According to r2SCAN meta-GGA, MnFe4Ga in P-1 has a Vzz at the Mn nucleus of 2.00 ×10²¹ V/m², an electric field gradient asymmetry η at the manganese nucleus of 0.68, a Mn quadrupolar coupling magnitude of 16.0 MHz, a highest pure quadrupole resonance frequency of manganese of 4.46 MHz, a Vzz at the Ga nucleus of -1.17 ×10²¹ V/m² and an electric field gradient asymmetry η at the gallium nucleus of 0.62.
At the r2SCAN+rVV10 level, NaTl₄I₅ in Immm shows a Vzz at the Na nucleus of 0.41 ×10²¹ V/m², an electric field gradient asymmetry η at the sodium nucleus of 0.47, a Na quadrupolar coupling magnitude of 1.04 MHz and a highest pure quadrupole resonance frequency of sodium of 0.538 MHz.
At the r2SCAN meta-GGA level, YAgZn4 in F-43m shows a Vzz at the Y nucleus of 0.00 ×10²¹ V/m², a Vzz at the Ag nucleus of 0.00 ×10²¹ V/m², a Vzz at the Zn nucleus of -1.26 ×10²¹ V/m², an electric field gradient asymmetry η at the zinc nucleus of 0.00, a Zn quadrupolar coupling magnitude of 3.72 MHz and a highest pure quadrupole resonance frequency of zinc of 1.12 MHz.
At the r2SCAN+rVV10 level, Ge₂AsTe₃ in Immm shows a Vzz at the Ge nucleus of 1.85 ×10²¹ V/m², an electric field gradient asymmetry η at the germanium nucleus of 0.02, a Ge quadrupolar coupling magnitude of 8.76 MHz, a highest pure quadrupole resonance frequency of germanium of 1.46 MHz, a Vzz at the As nucleus of -5.53 ×10²¹ V/m² and an electric field gradient asymmetry η at the arsenic nucleus of 0.06.
At the r2SCAN+U+rVV10 level, CsFeBr₄ in Pnma shows a Vzz at the Cs nucleus of -3.30 ×10²¹ V/m², an electric field gradient asymmetry η at the cesium nucleus of 0.11, a Cs quadrupolar coupling magnitude of 0.274 MHz, a highest pure quadrupole resonance frequency of cesium of 0.059 MHz, a Vzz at the Fe nucleus of -1.05 ×10²¹ V/m² and an electric field gradient asymmetry η at the iron nucleus of 0.40.
According to r2SCAN meta-GGA, SrAu in Pnma has a Vzz at the Sr nucleus of -3.09 ×10²¹ V/m², an electric field gradient asymmetry η at the strontium nucleus of 0.80, a Sr quadrupolar coupling magnitude of 22.8 MHz and a highest pure quadrupole resonance frequency of strontium of 3.59 MHz.
According to r2SCAN meta-GGA, CsCaInO₃ in Cmcm has a Vzz at the Cs nucleus of 19.1 ×10²¹ V/m², an electric field gradient asymmetry η at the cesium nucleus of 0.02, a Cs quadrupolar coupling magnitude of 1.59 MHz, a highest pure quadrupole resonance frequency of cesium of 0.340 MHz, a Vzz at the Ca nucleus of -0.61 ×10²¹ V/m² and an electric field gradient asymmetry η at the calcium nucleus of 0.86.
At the r2SCAN+U level, Sr₃LaMn₄O₁₀ in Pm shows a Vzz at the La nucleus of 11.3 ×10²¹ V/m², an electric field gradient asymmetry η at the lanthanum nucleus of 0.08, a La quadrupolar coupling magnitude of 56.3 MHz and a highest pure quadrupole resonance frequency of lanthanum of 12.1 MHz.
According to r2SCAN meta-GGA, Au₂Zn in I4/mmm has a Vzz at the Zn nucleus of -0.45 ×10²¹ V/m², an electric field gradient asymmetry η at the zinc nucleus of 0.00, a Zn quadrupolar coupling magnitude of 1.33 MHz and a highest pure quadrupole resonance frequency of zinc of 0.398 MHz.
At the r2SCAN meta-GGA level, Zn₂GeAs₄ in Pnma shows a Vzz at the Zn nucleus of 4.06 ×10²¹ V/m², an electric field gradient asymmetry η at the zinc nucleus of 0.33, a Zn quadrupolar coupling magnitude of 12.0 MHz, a highest pure quadrupole resonance frequency of zinc of 3.52 MHz, a Vzz at the Ge nucleus of 1.63 ×10²¹ V/m² and an electric field gradient asymmetry η at the germanium nucleus of 0.55.
According to r2SCAN meta-GGA, BaSn in Cmcm has a Vzz at the Ba nucleus of 2.70 ×10²¹ V/m², an electric field gradient asymmetry η at the barium nucleus of 0.90, a Ba quadrupolar coupling magnitude of 15.4 MHz, a highest pure quadrupole resonance frequency of barium of 8.69 MHz, a Vzz at the Sn nucleus of -19.7 ×10²¹ V/m² and an electric field gradient asymmetry η at the tin nucleus of 0.66.
At the r2SCAN meta-GGA level, Ba₂Au₃ZnIn₄ in P4̄m2 shows a Vzz at the Ba nucleus of 3.62 ×10²¹ V/m², an electric field gradient asymmetry η at the barium nucleus of 0.08, a Ba quadrupolar coupling magnitude of 20.6 MHz, a highest pure quadrupole resonance frequency of barium of 10.3 MHz, a Vzz at the Zn nucleus of -2.20 ×10²¹ V/m² and an electric field gradient asymmetry η at the zinc nucleus of 0.00.
At the r2SCAN meta-GGA level, YCo4B in P6/mmm shows a Vzz at the B nucleus of -0.49 ×10²¹ V/m², an electric field gradient asymmetry η at the boron nucleus of 0.46, a B quadrupolar coupling magnitude of 0.477 MHz and a highest pure quadrupole resonance frequency of boron of 0.246 MHz.
According to r2SCAN meta-GGA, BaMgAlSi2 in I-4m2 has a Vzz at the Ba nucleus of 6.40 ×10²¹ V/m², an electric field gradient asymmetry η at the barium nucleus of 0.00, a Ba quadrupolar coupling magnitude of 36.5 MHz, a highest pure quadrupole resonance frequency of barium of 18.3 MHz, a Vzz at the Mg nucleus of -0.37 ×10²¹ V/m² and an electric field gradient asymmetry η at the magnesium nucleus of 0.00.
According to r2SCAN meta-GGA, Zr₃Mn₂Al₆ in Pmmn has a Vzz at the Mn nucleus of 4.24 ×10²¹ V/m², an electric field gradient asymmetry η at the manganese nucleus of 0.17, a Mn quadrupolar coupling magnitude of 33.8 MHz and a highest pure quadrupole resonance frequency of manganese of 10.1 MHz.
At the r2SCAN meta-GGA level, ScHf₃ in Pmmn shows a Vzz at the Sc nucleus of 2.11 ×10²¹ V/m², an electric field gradient asymmetry η at the scandium nucleus of 0.14, a Sc quadrupolar coupling magnitude of 11.2 MHz and a highest pure quadrupole resonance frequency of scandium of 2.40 MHz.
At the r2SCAN meta-GGA level, La₂AlSn₈ in P4/mmm shows a Vzz at the La nucleus of 3.63 ×10²¹ V/m², an electric field gradient asymmetry η at the lanthanum nucleus of 0.00, a La quadrupolar coupling magnitude of 18.1 MHz, a highest pure quadrupole resonance frequency of lanthanum of 3.87 MHz, a Vzz at the Al nucleus of 0.51 ×10²¹ V/m² and an electric field gradient asymmetry η at the aluminum nucleus of 0.00.
At the r2SCAN+rVV10 level, RbTlCdBr6 in P312 shows a Vzz at the Rb nucleus of -1.64 ×10²¹ V/m², an electric field gradient asymmetry η at the rubidium nucleus of 0.00, a Rb quadrupolar coupling magnitude of 5.30 MHz, a highest pure quadrupole resonance frequency of rubidium of 2.65 MHz, a Vzz at the Tl nucleus of -0.85 ×10²¹ V/m² and an electric field gradient asymmetry η at the thallium nucleus of 0.00.
According to r2SCAN+rVV10, TlLaSiSe₄ in P2₁ has a Vzz at the Tl nucleus of 6.38 ×10²¹ V/m², an electric field gradient asymmetry η at the thallium nucleus of 0.40, a Vzz at the La nucleus of -6.77 ×10²¹ V/m², an electric field gradient asymmetry η at the lanthanum nucleus of 0.73, a La quadrupolar coupling magnitude of 33.7 MHz and a highest pure quadrupole resonance frequency of lanthanum of 6.81 MHz.
According to r2SCAN meta-GGA, Sc4AuGeC in Cmcm has a Vzz at the Ge nucleus of -2.65 ×10²¹ V/m², an electric field gradient asymmetry η at the germanium nucleus of 0.30, a Ge quadrupolar coupling magnitude of 12.6 MHz, a highest pure quadrupole resonance frequency of germanium of 2.08 MHz, a Vzz at the C nucleus of 0.49 ×10²¹ V/m² and an electric field gradient asymmetry η at the carbon nucleus of 0.08.
At the r2SCAN meta-GGA level, ZrMnNi₄ in F4̄3m shows a Vzz at the Zr nucleus of 0.00 ×10²¹ V/m², a Vzz at the Mn nucleus of 0.00 ×10²¹ V/m², a Vzz at the Ni nucleus of -3.32 ×10²¹ V/m², an electric field gradient asymmetry η at the nickel nucleus of 0.00, a Ni quadrupolar coupling magnitude of 13.0 MHz and a highest pure quadrupole resonance frequency of nickel of 6.50 MHz.
According to r2SCAN meta-GGA, Sc₃GaAl₂ in P4/mmm has a Vzz at the Ga nucleus of -0.36 ×10²¹ V/m², an electric field gradient asymmetry η at the gallium nucleus of 0.00, a Ga quadrupolar coupling magnitude of 1.51 MHz, a highest pure quadrupole resonance frequency of gallium of 0.754 MHz, a Vzz at the Al nucleus of 0.07 ×10²¹ V/m² and an electric field gradient asymmetry η at the aluminum nucleus of 0.00.
According to r2SCAN meta-GGA, zircon-type DyAsO₄ has a Vzz at the As nucleus of -3.68 ×10²¹ V/m², an electric field gradient asymmetry η at the arsenic nucleus of 0.00, an As quadrupolar coupling magnitude of 27.7 MHz, a highest pure quadrupole resonance frequency of arsenic of 13.8 MHz, a Vzz at the O nucleus of 12.7 ×10²¹ V/m² and an electric field gradient asymmetry η at the oxygen nucleus of 0.09.
According to r2SCAN+U, Mg₂FeMoO₆ in P1 has a Vzz at the Fe nucleus of 15.5 ×10²¹ V/m², an electric field gradient asymmetry η at the iron nucleus of 0.20, a Vzz at the Mo nucleus of 5.40 ×10²¹ V/m², an electric field gradient asymmetry η at the molybdenum nucleus of 0.62, a Mo quadrupolar coupling magnitude of 2.87 MHz and a highest pure quadrupole resonance frequency of molybdenum of 0.810 MHz.